A H interstitial paired with a substitutional Y impurity at the Zr site (H(i)–Y(Zr)) in ZrHfO4 (Pc, #7) (spin-polarized, total moment 1 μB at charge state -1 and 0 μB at charge state -2, not the lowest-energy structure but a metastable one at charge state -2) was studied in DD-r²SCAN (remark: one charge is never the lowest (negative U); such values missed their lab check), where its Franck–Condon shift dFC in charge state -1, from the geometry of charge state -2 equals 2.18 eV. Within HISS, an Al substitutional paired with an Al substitutional (Al(Ge)–Al(Ge)) in alpha-Ge (spin magnetic moments of 0 and 1 μB in charge states 0 and -1, respectively) (remark: a lower electronic state was found; the pair isn't bound at some charges; such values missed their lab check) is found to have a Franck–Condon shift dFC in charge state 0, from the geometry of charge state -1 of 0.12 eV, a SHR in charge state 0, from the geometry of charge state -1 of 6.8, an effective phonon energy ħΩ in charge state 0, along the 0/-1 configuration coordinate of 17 meV, a Franck–Condon shift dFC in charge state -1, from the geometry of charge state 0 of 0.28 eV, a SHR in charge state -1, from the geometry of charge state 0 of 9.4 and an effective phonon energy ħΩ in charge state -1, along the 0/-1 configuration coordinate of 29 meV. Within HISS, Ti on Hf's site next to a vacancy of O in monoclinic HfO2 (P21/c) (on the O site with 3 Hf neighbours at a mean 2.08 Å, net spin 0 μB at charge +2 and 1 μB at charge +1) (remark: such values missed their lab check) is found to have a Franck–Condon shift dFC in charge state +2, from the geometry of charge state +1 of 1.16 eV, a SHR in charge state +2, from the geometry of charge state +1 of 21, an effective phonon energy ħΩ in charge state +2, along the +2/+1 configuration coordinate of 51 meV, a Franck–Condon shift dFC in charge state +1, from the geometry of charge state +2 of 1.17 eV, a SHR in charge state +1, from the geometry of charge state +2 of 22 and an effective phonon energy ħΩ in charge state +1, along the +2/+1 configuration coordinate of 48 meV. Within DD-r²SCAN, a substitutional F impurity at the O site (F(O)) in wurtzite BeO (spin-polarized, total moment 1 μB at charge state -2 and 0 μB at charge state -3, not the lowest-energy structure but a metastable one at charge state -3) (remark: one charge is never the lowest (negative U); such values missed their lab check) is found to have a Franck–Condon shift dFC in charge state -2, from the geometry of charge state -3 of 1.74 eV, a SHR in charge state -2, from the geometry of charge state -3 of 33, an effective phonon energy ħΩ in charge state -2, along the -2/-3 configuration coordinate of 46 meV, a Franck–Condon shift dFC in charge state -3, from the geometry of charge state -2 of 2.11 eV, a SHR in charge state -3, from the geometry of charge state -2 of 35 and an effective phonon energy ħΩ in charge state -3, along the -2/-3 configuration coordinate of 54 meV. Within HSE06 hybrid DFT, vanadium (V, which isn't a vacancy) on B's site in BN (F-43m) (net spin 0 μB at charge +2 and 1 μB at charge +1) (remark: such values missed their lab check) is found to have a Franck–Condon shift dFC in charge state +2, from the geometry of charge state +1 of 0.52 eV, a SHR in charge state +2, from the geometry of charge state +1 of 4.5, an effective phonon energy ħΩ in charge state +2, along the +2/+1 configuration coordinate of 103 meV, a Franck–Condon shift dFC in charge state +1, from the geometry of charge state +2 of 0.56 eV, a SHR in charge state +1, from the geometry of charge state +2 of 4.7 and an effective phonon energy ħΩ in charge state +1, along the +2/+1 configuration coordinate of 109 meV. C on O's site in monoclinic ZrO2 (P21/c) (on the O site with 4 Zr neighbours at a mean 2.21 Å, net spin 1 μB at charge -1 and 0 μB at charge -2) was studied in DD-r²SCAN (remark: one charge is never the lowest (negative U); such values missed their lab check), where its Franck–Condon shift dFC in charge state -1, from the geometry of charge state -2 equals 0.95 eV, its SHR in charge state -1, from the geometry of charge state -2 equals 20, its effective phonon energy ħΩ in charge state -1, along the -1/-2 configuration coordinate equals 39 meV, its Franck–Condon shift dFC in charge state -2, from the geometry of charge state -1 equals 0.96 eV, its SHR in charge state -2, from the geometry of charge state -1 equals 20 and its effective phonon energy ħΩ in charge state -2, along the -1/-2 configuration coordinate equals 41 meV. A H interstitial paired with a substitutional F impurity at the N site (H(i)–F(N)) in wurtzite GaN (spin magnetic moments of 0 and 1 μB in charge states +3 and +2, respectively) was studied in DD-r²SCAN (remark: one charge is never the lowest (negative U); the pair isn't bound at some charges; such values missed their lab check), where its Franck–Condon shift dFC in charge state +3, from the geometry of charge state +2 equals 1.30 eV. A substitutional Na impurity at the Al site (Na(Al)) in wurtzite AlN (P63mc, #186) (spin magnetic moments of 3 and 2 μB in charge states +1 and 0, respectively) was studied in r2SCAN meta-GGA (remark: the spin is unsure; such values missed their lab check), where its Franck–Condon shift dFC in charge state +1, from the geometry of charge state 0 equals 0.44 eV, its SHR in charge state +1, from the geometry of charge state 0 equals 6.5, its effective phonon energy ħΩ in charge state +1, along the +1/0 configuration coordinate equals 52 meV, its Franck–Condon shift dFC in charge state 0, from the geometry of charge state +1 equals 0.41 eV, its SHR in charge state 0, from the geometry of charge state +1 equals 5.6 and its effective phonon energy ħΩ in charge state 0, along the +1/0 configuration coordinate equals 55 meV.